First-principles data

[scalar-relativistic CCSD(T)] an isolated pair of neutral Cl and Cd atoms, lowest electronic state found, relative to the separate atoms (remark: not checked against measurements): two-body interaction energy at 1.4 Å separation = 22.30 eV, two-body interaction energy at 1.5 Å separation = 14.02 eV, two-body interaction energy at 1.6 Å separation = 8.356 eV, two-body interaction energy at 1.8 Å separation = 1.973 eV, two-body interaction energy at 2 Å separation = -0.715 eV, two-body interaction energy at 2.2 Å separation = -1.639 eV
[scalar-relativistic r²SCAN] pair of neutral O and K atoms in vacuum, lowest electronic state found, relative to the separate atoms (remark: not checked against measurements): two-body interaction energy at 0.35 Å separation = 997.1 eV, two-body interaction energy at 0.4 Å separation = 725.5 eV, two-body interaction energy at 0.45 Å separation = 546.3 eV, two-body interaction energy at 0.5 Å separation = 417.4 eV, two-body interaction energy at 0.6 Å separation = 237.1 eV, two-body interaction energy at 0.7 Å separation = 132.0 eV
[scalar-relativistic PBE0] pair of neutral Pb and Bi atoms in vacuum, lowest electronic state found, relative to the separate atoms (remark: not checked against measurements; lacks spin-orbit coupling, which matters here): two-body interaction energy at 1.2 Å separation = 187.3 eV, two-body interaction energy at 1.3 Å separation = 121.7 eV, two-body interaction energy at 1.4 Å separation = 79.57 eV, two-body interaction energy at 1.5 Å separation = 52.13 eV, two-body interaction energy at 1.6 Å separation = 34.04 eV, two-body interaction energy at 1.8 Å separation = 13.84 eV
[scalar-relativistic r²SCAN] an isolated pair of neutral Ar and Xe atoms, lowest electronic state found, relative to the separate atoms (remark: this method missed its lab check on noble gases' repulsion below 80 eV): two-body interaction energy at 0.6 Å separation = 1006.7 eV, two-body interaction energy at 0.7 Å separation = 611.4 eV, two-body interaction energy at 0.8 Å separation = 398.1 eV, two-body interaction energy at 0.9 Å separation = 270.8 eV, two-body interaction energy at 1 Å separation = 189.5 eV, two-body interaction energy at 1.1 Å separation = 134.2 eV
[scalar-relativistic r²SCAN] pair of neutral I and Hf atoms in vacuum, lowest electronic state found, relative to the separate atoms (remark: not checked against measurements; lacks spin-orbit coupling, which matters here): two-body interaction energy at 1.1 Å separation = 195.8 eV, two-body interaction energy at 1.2 Å separation = 130.4 eV, two-body interaction energy at 1.3 Å separation = 87.99 eV, two-body interaction energy at 1.4 Å separation = 59.62 eV, two-body interaction energy at 1.5 Å separation = 40.10 eV, two-body interaction energy at 1.6 Å separation = 26.63 eV
[scalar-relativistic r²SCAN] an isolated pair of neutral H and Pt atoms, lowest electronic state found, relative to the separate atoms (remark: not checked against measurements): two-body interaction energy at 0.07 Å separation = 8432.1 eV, two-body interaction energy at 0.1 Å separation = 4796.6 eV, two-body interaction energy at 0.125 Å separation = 3276.6 eV, two-body interaction energy at 0.15 Å separation = 2338.5 eV, two-body interaction energy at 0.2 Å separation = 1295.8 eV, two-body interaction energy at 0.25 Å separation = 789.4 eV
[scalar-relativistic CCSD(T)] pair of neutral K and As atoms in vacuum, lowest electronic state found, relative to the separate atoms (remark: not checked against measurements): two-body interaction energy at 0.4 Å separation = 2247.7 eV, two-body interaction energy at 0.45 Å separation = 1648.5 eV, two-body interaction energy at 0.5 Å separation = 1189.0 eV, two-body interaction energy at 0.6 Å separation = 652.5 eV, two-body interaction energy at 0.7 Å separation = 393.7 eV, two-body interaction energy at 0.8 Å separation = 255.2 eV
[scalar-relativistic r²SCAN] an isolated pair of neutral Kr and Hf atoms, lowest electronic state found, relative to the separate atoms (remark: not checked against measurements; lacks spin-orbit coupling, which matters here): two-body interaction energy at 3 Å separation = 0.199 eV, two-body interaction energy at 3.25 Å separation = 0.109 eV, two-body interaction energy at 3.5 Å separation = 0.068 eV
[scalar-relativistic PBE0] an isolated pair of neutral B and K atoms, lowest electronic state found, relative to the separate atoms (remark: not checked against measurements): two-body interaction energy at 0.3 Å separation = 993.8 eV, two-body interaction energy at 0.35 Å separation = 690.3 eV, two-body interaction energy at 0.4 Å separation = 496.6 eV, two-body interaction energy at 0.45 Å separation = 370.0 eV, two-body interaction energy at 0.5 Å separation = 285.2 eV, two-body interaction energy at 0.6 Å separation = 180.6 eV
[scalar-relativistic LDA] pair of neutral Li and Sb atoms in vacuum, lowest electronic state found, relative to the separate atoms (remark: not checked against measurements): two-body interaction energy at 0.35 Å separation = 890.4 eV, two-body interaction energy at 0.4 Å separation = 634.1 eV, two-body interaction energy at 0.45 Å separation = 467.4 eV, two-body interaction energy at 0.5 Å separation = 354.5 eV, two-body interaction energy at 0.6 Å separation = 213.9 eV, two-body interaction energy at 0.7 Å separation = 131.2 eV
[scalar-relativistic r²SCAN] an isolated pair of neutral Ne and Pb atoms, lowest electronic state found, relative to the separate atoms (remark: not checked against measurements): two-body interaction energy at 0.25 Å separation = 7896.4 eV, two-body interaction energy at 0.3 Å separation = 5083.3 eV, two-body interaction energy at 0.35 Å separation = 3437.5 eV, two-body interaction energy at 0.4 Å separation = 2415.5 eV, two-body interaction energy at 0.45 Å separation = 1739.7 eV, two-body interaction energy at 0.5 Å separation = 1273.3 eV
[scalar-relativistic LDA] an isolated pair of neutral Si and Hf atoms, lowest electronic state found, relative to the separate atoms (remark: not checked against measurements; lacks spin-orbit coupling, which matters here): two-body interaction energy at 1.5 Å separation = 10.20 eV, two-body interaction energy at 1.6 Å separation = 5.407 eV, two-body interaction energy at 1.8 Å separation = -0.279 eV, two-body interaction energy at 2 Å separation = -2.963 eV, two-body interaction energy at 2.2 Å separation = -3.906 eV
[scalar-relativistic CCSD(T)] pair of neutral Kr and Mo atoms in vacuum, lowest electronic state found, relative to the separate atoms (remark: not checked against measurements): two-body interaction energy at 3 Å separation = 0.145 eV, two-body interaction energy at 3.25 Å separation = 0.054 eV, two-body interaction energy at 3.5 Å separation = 0.011 eV
[scalar-relativistic r²SCAN] pair of neutral Y and Cs atoms in vacuum, lowest electronic state found, relative to the separate atoms (remark: not checked against measurements): two-body interaction energy at 0.8 Å separation = 632.0 eV, two-body interaction energy at 0.9 Å separation = 409.4 eV, two-body interaction energy at 1 Å separation = 276.9 eV, two-body interaction energy at 1.1 Å separation = 191.8 eV, two-body interaction energy at 1.2 Å separation = 134.4 eV, two-body interaction energy at 1.3 Å separation = 95.31 eV
[scalar-relativistic MP2] pair of neutral Nb and Sb atoms in vacuum, lowest electronic state found, relative to the separate atoms (remark: not checked against measurements): two-body interaction energy at 0.9 Å separation = 374.9 eV, two-body interaction energy at 1 Å separation = 243.2 eV, two-body interaction energy at 1.1 Å separation = 161.9 eV, two-body interaction energy at 1.2 Å separation = 108.8 eV, two-body interaction energy at 1.3 Å separation = 73.21 eV, two-body interaction energy at 1.5 Å separation = 32.32 eV
[scalar-relativistic Hartree-Fock] pair of neutral Ge and Kr atoms in vacuum, lowest electronic state found, relative to the separate atoms (remark: not checked against measurements): two-body interaction energy at 2 Å separation = 3.790 eV, two-body interaction energy at 2.2 Å separation = 1.977 eV, two-body interaction energy at 2.4 Å separation = 1.048 eV, two-body interaction energy at 2.6 Å separation = 0.559 eV, two-body interaction energy at 2.8 Å separation = 0.298 eV